Calculations on an O-on-N substitution (O(N)) in Ti3GaN2 (space group P63/mmc, No. 194) (sublattice concentration 1/16) with HSE06 yield an average DOS within approximately ±0.4 eV of the Fermi level of 0.362 states/eV per atom.
Calculations on Gd2CuO4 (space group Cmce, No. 64) with r²SCAN yield an average DOS within approximately ±0.4 eV of the Fermi level of 0.119 states/eV per atom, a spin polarization around the Fermi energy of -3.48 % and a highest spin moment of any atom of 6.907 μB.
With PET-OMat-S (machine-learned potential), we obtain for a Na-on-Ba substitution (Na(Ba)) in Ba2CaS3 (space group P-3m1, No. 164) (sublattice concentration 1/8) a ΔE_sub of 2.9 eV.
Calculations on CuHg2GaS4 (space group I-4, No. 82) with BEEF-vdW yield an E_form of -0.4 eV per atom.
Calculations on a (10-10)-oriented surface of hexagonal Ni3Sn (4.5 Å thin film) with HSE06 yield a work function Φ of 4.5 eV.
Calculations on the (100) surface of Ni5Ge (space group Cmmm) (3.5 Å film) with HSE06 yield a calculated E_g of 0.0 eV.
Calculations on MgZn3In4As4Se4 (space group R3m, No. 160) with HSE06 yield an E_form of -0.6 eV per atom.
With AM05, we obtain for a Pd-on-Rh substitution (Pd(Rh)) in K4RhO5 (space group I4, No. 79) (sublattice concentration 1/4) (remark: doubtful: the moment doesn't fit the electron count, so bands are partly filled on this k-mesh) a total spin magnetic moment of the cell of 10.7 μB and a highest spin moment of any atom of 1.292 μB.
Calculations on an Au-on-Pd substitution (Au(Pd)) (next to 8 Pd, 1 Ru and 5 Ti) in Ti3RuPd4 (space group P4/mmm, No. 123) (sublattice concentration 1/16) with BEEF-vdW (remark: doubtful: it includes the strain energy of another functional's geometry) yield a ΔE_sub of 0.3 eV.
With SCAN+rVV10, we obtain for Te substituting for Bi (site 2 of 2) in SrPdBi2O6 (space group R3) (1 in 8) a total spin magnetic moment of the cell of 1 μB and a highest spin moment of any atom of 0.714 μB.
With rVV10, we obtain for As substituting for S (site 1 of 3) in HfSnS3Se (space group P-1) (1 in 12) (remark: doubtful: the moment doesn't fit the electron count, so bands are partly filled on this k-mesh) a total spin magnetic moment of the cell of 0.764 μB and a highest spin moment of any atom of 0.239 μB.
With PBEsol, we obtain for the neutral Au vacancy (V(Au)) (site 1 of 2) in Pd12Au3Sb (space group P4/mmm, No. 123) (32 atoms per supercell) an average DOS within approximately ±0.4 eV of the Fermi level of 1.051 states/eV per atom.
With PBEsol, we obtain for a (111)-oriented surface of L12 VRh3 (6.5 Å thin film) a surface energy γ of 2.7 J/m².
Calculations on the neutral Nb vacancy (V(Nb)) in NbCoGe (space group F-43m, No. 216) (48 atoms per supercell) with r2SCAN+rVV10 yield a total spin magnetic moment of the cell of 1 μB and a highest spin moment of any atom of 0.436 μB.
Calculations on a free-standing 2D crystal of Cu2SnCl6 (space group R-3, No. 148) (2 monolayers) with r2SCAN+D3(BJ) yield a VBM depth below vacuum of 6.0 eV.
Calculations on a (100)-oriented surface of Ca2Pd3 (space group P4/mbm, No. 127) (3.5 Å thin film) with HSE06 yield a work function Φ of 3.0 eV.
With rVV10, we obtain for Ta substituting for W (site 2 of 2) in W2TiMoSe8 (space group Cm) (1 in 4) a ΔE_sub of -0.8 eV.
Calculations on a (110)-oriented surface of ScFeIrRh (space group F-43m, No. 216) (6.5 Å thin film) with BLYP yield a calculated E_g of 0.0 eV.
Calculations on the (110) surface of Sc2PdCu (space group P4/mmm) (4.6 Å film) with HSE06 yield a calculated E_g of 0.0 eV.
Calculations on the neutral I vacancy (V(I)) (site 1 of 4) in Rb2FeI4 (space group P21, No. 4) (28-site supercell, all Δμ = 0 relative to the elemental phases) with PBEsol yield an E_form of 2.1 eV.
Calculations on a (010)-oriented surface of SrMgH4 (space group Cmc21, No. 36) (13.3 Å thin film) with r²SCAN yield a calculated minimum vertical band gap of 3.618 eV.
Calculations on Ni substituting for Ta in D022 TaPd3 (space group I4/mmm) (1 in 9) with HISS yield an average DOS within approximately ±0.4 eV of the Fermi level of 0.279 states/eV per atom, a spin polarization around the Fermi energy of 4.03 %, a total spin magnetic moment of the cell of 1.808 μB and a highest spin moment of any atom of 1.585 μB.
With r²SCAN, we obtain for a (110)-oriented surface of HfAgCuIn (space group F-43m, No. 216) (13.8 Å thin film) (remark: doubtful: the cells may differ in a second way, such as a distortion that only some of them made, so their differences needn't come from the stated change) a height difference between the highest and lowest nuclei in the film of 13.08 Å and a minimum nearest-neighbour distance of 2.650 Å.
With LDA, we obtain for S substituting for Te (site 3 of 3) in In2Sb2Se3Te3 (space group P1) (1 in 9) (remark: doubtful: the cells may differ in a second way, such as a distortion that only some of them made, so their differences needn't come from the stated change) an average DOS within approximately ±0.4 eV of the Fermi level of 0.181 states/eV per atom.
Calculations on the neutral Si vacancy (V(Si)) (site 1 of 3) in Ge3Si3C2 (space group Pmm2, No. 25) (32 atoms per supercell) with PBEsol+D3 yield an average DOS within approximately ±0.4 eV of the Fermi level of 0.119 states/eV per atom.
Calculations on a Bi-on-Mo substitution (Bi(Mo)) (site 1 of 2) in WMoSeTe3 (space group P3m1, No. 156) (sublattice concentration 1/6) with SG4 (remark: doubtful: it includes the strain energy of another functional's geometry) yield a ΔE_sub of 3.9 eV.
With SCAN, we obtain for Zr3Ge2 (space group P4/mbm, No. 127) an average DOS within approximately ±0.4 eV of the Fermi level of 0.694 states/eV per atom.
Calculations on a vanadium-on-W substitution (next to 6 S) in WMoS2Se2 (space group P-6m2, No. 187) (sublattice concentration 1/6) with r²SCAN (remark: doubtful) yield a total spin magnetic moment of the cell of 0.267 μB and a highest spin moment of any atom of 0.227 μB.
Calculations on a (010)-oriented film of MgZrNi2 (thickness t ≈ 10 Å (ordered-cell indices), Cd substitution at the outermost Mg sites) with PBEsol yield an average DOS within approximately ±0.2 eV of the Fermi level of 0.801 states/eV per atom.
With HISS, we obtain for a (010)-oriented surface of Ca3Ga2Ge4 (space group C2/m, No. 12) (8.2 Å thin film) (remark: doubtful: it includes the strain energy of another functional's geometry) a surface energy γ of 0.9 J/m².
With HSE06, we obtain for a neutral La-on-Rh antisite in LaRhSiN (space group P4/nmm) (32-atom cell, from the pure elements) (remark: doubtful: it includes the strain energy of another functional's geometry) an E_form of 6.2 eV.
With r2SCAN+D3(BJ), we obtain for a neutral Nb vacancy in NbOBr3 (space group P-421m) (40-atom cell) a maximum host-atom displacement of 2.512 Å.